With DFT (r2SCAN), we obtain for GdPdAuSi2 in I-4m2, tetragonal a zz component of the Si electric-field-gradient tensor in its principal axis system of -0.68 ×10²¹ V/m² and an EFG asymmetry parameter η at the Si site of 0.53.

Calculations on V5Rh4Ir in P4/mmm, tetragonal with r2SCAN + spin-orbit coupling yield a MAE per unit volume of 0.030 MJ/m³ and a magnetocrystalline energy of 0.013 meV per magnetic atom.

Calculations on Y5AuIn4 in P4/mmm, tetragonal with DFT (r2SCAN) yield a zz component of the Au electric-field-gradient tensor in its principal axis system of 7.95 ×10²¹ V/m², an EFG asymmetry parameter η at the Au site of 0.00, an unsigned quadrupole coupling constant (QCC) of Au of 105 MHz and a highest pure quadrupole resonance frequency of gold of 52.6 MHz.

With DFT (r2SCAN), we obtain for Mo2SbSe2 in P21/m, monoclinic an elastic constant C35 of 5.2 GPa.

With DFT (r2SCAN), we obtain for the 193Ir Mössbauer resonance in IrCuAg in P4/nmm, tetragonal an Ir Mössbauer ΔEQ of -0.43 mm/s, a zz component of the Ir electric-field-gradient tensor in its principal axis system of -2.81 ×10²¹ V/m² and an EFG asymmetry parameter η at the Ir site of 0.00.

Calculations on VMoRhIr in Pmmm, orthorhombic with DFT (r2SCAN) yield an EFG asymmetry parameter η at the Mo site of 0.56.

Calculations on Ba6MgIn2 in C2/m with DFT (r2SCAN) yield an unsigned quadrupole coupling constant (QCC) of In of 95.3 MHz and a highest pure quadrupole resonance frequency of indium of 15.6 MHz.

Calculations on MnFePtGa in Imm2, orthorhombic with r2SCAN + spin-orbit coupling yield a m_orb(Ga) for M ∥ b of 0.004 μB.

Calculations on BiCuIrO5 in P-1, triclinic with r2SCAN+U yield a DOS at the Fermi level of 0.27 per eV per atom and a bare linear specific-heat coefficient γb of 5.04 mJ/(mol K²).

With r2SCAN+rVV10, we obtain for AgSn2SeS3 in R-3m, rhombohedral a shear modulus of elasticity of 9.6 GPa, a tensile modulus of 26.7 GPa, a hydrostatic bulk modulus of 30.6 GPa and an elastic anisotropy index Aᵁ of 5.0.

With DFT (r2SCAN), we obtain for a neutral Si vacancy defect in SiC (carborundum) in P63mc, hexagonal (Si-rich growth, 2b site at fractional coordinates 1/3, 2/3, 0.88) a ΔEf without atomic relaxation of 8.37 eV and a change in total magnetization of 0.0 μB.

Calculations on F-43m NbFeSb(110) on Pnma PbBi2S4(001) with r2SCAN+rVV10 with HSE06 band edges (remark: this method missed its lab check) yield an Ec(NbFeSb) - Ec(PbBi2S4) of 0.83 eV.

With DFT (r2SCAN), we obtain for La3Ir3O11 in Pn-3 a zz component of the Ir electric-field-gradient tensor in its principal axis system of -20.7 ×10²¹ V/m², an EFG asymmetry parameter η at the Ir site of 0.63, an unsigned quadrupole coupling constant (QCC) of Ir of 408 MHz and a highest pure quadrupole resonance frequency of iridium of 217 MHz.

Calculations on the 197Au Mössbauer resonance in Pd2AuGa2 in P4/mbm, tetragonal with DFT (r2SCAN) yield an Au Mössbauer ΔEQ of 0.08 mm/s, a zz component of the Au electric-field-gradient tensor in its principal axis system of 0.78 ×10²¹ V/m² and an EFG asymmetry parameter η at the Au site of 0.00.

Calculations on Ta5NbC6 in C2/m with DFT (r2SCAN) yield a spectral width of the indefinite-permittivity range of 0.00 eV.

Calculations on Pd2Pt5In in Pbam, orthorhombic with DFT (r2SCAN) yield an EFG asymmetry parameter η at the Pd site of 0.20.

Calculations on PbS(100) grown on Ba2BiSbO6(01-12) with r2SCAN+rVV10 with HSE06 band edges yield an Ev(PbS) - Ev(Ba2BiSbO6) of 1.10 eV and an Ec(PbS) - Ec(Ba2BiSbO6) of -1.19 eV.

Calculations on Rb2CaMnBr6 in R-3 with r2SCAN + spin-orbit coupling yield an orbital contribution to the Mn magnetic moment with spins oriented along the c axis of 0.012 μB and a Mn orbital magnetic moment (spin quantization axis along a) of 0.012 μB.

With HSE06 + spin-orbit coupling, we obtain for Sr5P3F in P63/mcm a thermoelectric power of the undoped crystal at 900 K of 491 uV/K.

With r2SCAN + spin-orbit coupling, we obtain for Ni3VSe2S2 in Cmm2, orthorhombic a MAE per unit volume of 0.12 MJ/m³, a magnetocrystalline energy of 0.037 meV per magnetic atom, a μ₀H_a of 1.3 T, a κ (magnetic hardness) of 1.70 and an upper limit of the energy product of 10 kJ/m³.

Calculations on CuGeSbO5 in C2/c, monoclinic with r2SCAN shifted to the HSE06 gap yield a lowest photon energy with direct absorption coefficient α_dir ≥ 10 μm⁻¹ of 1.02 eV.

With r2SCAN+rVV10 with HSE06 band edges, we obtain for Fm-3m PbS(100) on Fm-3m SrTe(100) (remark: this method missed its lab check) an Ec(PbS) - Ec(SrTe) of -1.45 eV.

With r2SCAN+rVV10, we obtain for BaAuVTe3 in P21/m, monoclinic an unsigned quadrupole coupling constant (QCC) of Au of 209 MHz and a highest pure quadrupole resonance frequency of gold of 106 MHz.

With r2SCAN + spin-orbit coupling, we obtain for ScFe6Ga6 in Immm, orthorhombic a Sc orbital magnetic moment (spin quantization axis along a) of -0.014 μB and an orbital contribution to the Sc magnetic moment with spins oriented along the c axis of -0.016 μB.